Simulation summary

N* on Rh(111) precovered with 1.3 hfac/nm², 1.57 nm² cell, hfac: hexafluoroacetylacetonate / rev-vdW-DF2 / nearest surface Rh distance from adsorbate N 1.89 angstrom
aluminum nitride, N self-interstitial (N<sub>i</sub>), charge -3, Cs symmetry, local vibrational mode: the only one found about its light atoms, mainly a stretch of Al-N / r2SCAN / ν<sub>harm</sub> 971 1/cm / harmonic vibrational frequency with the defect's ¹⁴N replaced by ¹⁵N 963 1/cm
amorphous-state HfOF<sub>2</sub>, reaction Hf* + 4 F* + 4 SiBr4(g) → Hf vacancy + HfBr4(g) + 4 SiFBr3(g) at a top Hf atom (originally bonded to 6 F), 1.39 nm² surface cell / RPBE//r2SCAN+rVV10 (remark: r2SCAN+rVV10 missed its lab check on which materials etch; one site of one small amorphous model) / overall reaction energy per atom removed -0.13 eV
reaction Al(MeCp)Cl2* → AlCl2* + (MeCp)* on Al-terminated D023-ZrAl3(110) / optB88-vdW//rev-vdW-DF2 (remark: this method puts whole depositions too far uphill) / reaction energy with each species adsorbed separately 0.17 eV